HSE06 hybrid DFT predicts that AlGaCu2S4 (space group I-4) (-1.5% uniaxial strain along [110]) has an average electron effective mass of 0.23 m₀.